Simulation summary

| crystal | system | method | remark | result |
|---|---|---|---|---|
| β-Si3N4(0001) with surface densities of 6.0 nm⁻² for NH2 and 6.0 nm⁻² for NH | band of the C-C stretch of CH bonded to two C (mixed with the bend of CH bonded to two C; the highest in wavenumber of 3 such; 2 modes per cell) at the reacting site after the step N-H* + SiPh(OMe)3 → N-SiPh(OMe)2* + MeOH, in-plane cell area of 1.5 nm² | GGA-PBEsol | not checked against measurements; the product may have lower forms | IIR per cell (E ⊥ surface) 0.3 km/mol |
| clean m-HfO2(001) | Al atom (bonded to O and 2 C, and to O of the surface) of intact adsorbed AlMe2(OiPr), adsorbed at a surface density of 0.95 × 10¹⁴ per cm² | PBEsol ΔSCF on r2SCAN+rVV10 geometries | not checked against measurements; the surface is metastable, as it has a lower form; at best metastable, as a reacted form is lower; a bond of the surface opens | shift in aluminum 2p3/2 binding energy from that of aluminum bonded to O and 2 C in dimethylaluminium isopropoxide vapour -1.02 eV |
| amorphous In-Ga mixed oxide with a molar In-to-Ga ratio of 1:5 | O atom (bonded to 3 Ga; 2.75 Å from the defect) at an O vacancy (charge 0; the missing O was bonded to 3 Ga; nearest metals Ga at 1.5 Å, Ga at 1.8 Å, Ga at 2.4 Å, Ga at 2.9 Å and In at 3.6 Å) | HSE06 on r2SCAN geometries | such values missed their lab check; a learned potential made the glass | NQCC C_Q for ¹⁷O 5.32 MHz |
| a free-standing (011) film of 8 cation layers cut from monoclinic (P21/c) Hf0.5Zr0.5O2 | Hf and Zr in alternate planes, with 1 NH3 taken up on each face per 38 Å² cell | r2SCAN+rVV10 | not checked against measurements; sensitive to the arrangement of H | mean cation Bader charge QB in cation layer 7 from the higher-vacuum-level side 2.65 e; mean cation Bader charge QB in cation layer 8 from the higher-vacuum-level side 2.63 e |
| corundum (Al2O3) | vanadium dopant on an Al site, charge 0, spin 1, about C3 symmetry, nucleus: V with 6 O at 1.94 to 2.03 Å, part of the defect and with the most spin | PBEsol on HSE06 geometries | transition-metal guests' couplings missed their lab check; the orbital term is left out, and may be large | ⁵¹V isotropic HFCC -116 MHz; A_dip(⁵¹V) (A∥ = A_iso + 2A_dip) -35.9 MHz |
| reaction Rh(CH2CHCHCH2)(Cp)* → Rh(CH2CHCCH2)(Cp)* + H* on Rh(111) precovered with 12.7 H per nm² | in-plane cell area 1.57 nm² | RPBE//rev-vdW-DF2 | an adsorbate's ring lies on the surface, and has nearly left its metal; an adsorbed state may be short-lived; the barrier may be too high, as the path starts above the reactants' lowest state; the reactant is unbound in this method, so this means little | reaction barrier measured from the adsorbed reactant 1.69 eV |
| reaction Co(iPr-dad)2* → Co(iPr-dad)* + iPr-dad* on Co/Si-terminated CoSi(100) precovered with 2.6 CH3 per nm² | 1.56 nm² cell, iPr-dad: 1,4-diisopropyl-1,4-diazabutadiene | r2SCAN+rVV10//rev-vdW-DF2 | the same calculation in rev-vdW-DF2 missed its lab check on clean surfaces' barriers; the energy of spin polarization is rev-vdW-DF2's; the program warned about an electronic state; no saddle, and the path may rise further; the slab's lower magnetic state isn't used; may be off by tenths of an eV, from the treatment of spin | peak energy of the proposed reaction pathway with respect to the adsorbed reactant 2.02 eV |
| Ru-site Nb in amorphous Ru50Zr50 | arithmetic mean over sites | RPBE on r2SCAN geometries | not checked against measurements; a learned potential made the glass; some hops differ from the host atom's; sites were chosen for an easy hop of the host's atom | binding energy to a neighboring Ru vacancy (positive = attractive) -0.31 eV |
| crystalline GaAs (F-43m) containing 6.25 Sc_Ga impurities per hundred Ga sites (1.4×10²¹ cm⁻³) | neutral dopants arranged periodically, fixed undoped r2SCAN cell, without spin-orbit interaction | TASK on r2SCAN geometries | not checked against measurements | number of free carriers each dopant contributes to the host bands 0.00 |
| (101) surface of α-cristobalite SiO2 with 4.9 Q³ silanols/nm² | band of the O-H stretch of weakly hydrogen-bonded OH bonded to Si (one mode per cell) at the reacting site before the step O-MoCl4* + N2H4 → O-MoCl3(NHNH2)* + HCl (earlier: MoCl5 binds at O-H and loses Cl as HCl), in-plane cell area of 1.6 nm² | r2SCAN+rVV10 | such values missed their lab check in r2SCAN+rVV10 | harmonic normal-mode frequency 3677 cm-1; harmonic freq. (deuterated, H → D) 2678 cm-1 |
| aqueous-phase Si–N bond breaking by HF in silicon nitride modeled by the Si(OH)3-NH2 cluster | 1 M etchant, 4 more waters treated explicitly, associative channel | DLPNO-CCSD(T)/CBS//B3LYP-D4 plus ωB97M-V/SMD solvation | this method missed its lab check; the change with temperature is unreliable; ωB97M-V's Si-N barriers are far below those from measured etch rates | base-10 logarithm of the per-bond Eyring rate in s⁻¹ at 80 °C and an etchant concentration of 1 mol L⁻¹ 9.0 |
| O vacancy with 2 N in place of 2 O beside it near the interface of amorphous HfO2 on amorphous InGa3Zn2O8 | distance from interface 1 into the amorphous HfO2: 0.2 Å | r²SCAN | one site in one model; one charge is only metastable; the glass itself may hold the carrier; a nearby site is lower; a lower state of another sort isn't counted; includes a wider rearrangement of the stack; the same calculation in HSE06 missed its lab check | E(+6/+5) − EV, with EV of amorphous InGa3Zn2O8 0.12 eV |
| clean Ru(0001) surface | band of the skeletal bend at Co bonded to six C and three Ru (mixed with the skeletal bend at Ru bonded to C, O and 9 Ru; one mode per cell) at the reacting site after the step CoCp(CO)2 → Co(C5H5)(CO)* + CO*, in-plane cell area of 1.0 nm² | r2SCAN+rVV10 | the product may have lower forms | contrib. of named motion to band 20 % |
| surface reaction SiHCl3_ad → SiHCl2_ad + Cl_ad on Si-terminated NiSi2(111) in the presence of 15.6 coadsorbed Ni per nm² | in-plane cell area 1.15 nm² | harmonic transition-state theory on optB88-vdW//rev-vdW-DF2 | the same calculation in rev-vdW-DF2 missed its lab check on clean surfaces' barriers; may be too fast, as any rise to the separated fragments isn't counted; a reactant or product has no intact minimum | log₁₀(k_−1/s⁻¹), reverse step, per site with θ = 1 for each reacting adsorbate, T = 300 °C 7.9 |
| restructured bare (001) surface of monoclinic ZrO2 following exchange of 5.6 oxygen atoms per nm² for 2 F apiece | reaction O(surface) + F2(g) → 2 F(surface) + 1/2 O2(g), surface area of 1.07 nm² per cell | rev-vdW-DF2//r2SCAN+rVV10 | not checked against measurements | integral reaction energy at this coverage, averaged from zero coverage -5.14 eV |
| AlN | Li dopant on an Al site next to a C dopant on a N site, charge -2, spin 1/2, about C3v symmetry, nucleus: Li with 3 N at 1.99 to 2.00 Å and 1 C at 2.21 Å, part of the defect, 2.21 Å from the atom with the most spin | DD-PBE0 on HSE06 geometries | - | ⁷Li Fermi contact coupling A_iso 13.9 MHz; ⁷Li dipolar hyperfine coupling T (A∥ = a_iso + 2T) 4.27 MHz; nuclear quadrupole coupling constant of lithium-7 -0.26 MHz; Voronoi atomic spin population ρ 0.077 electrons |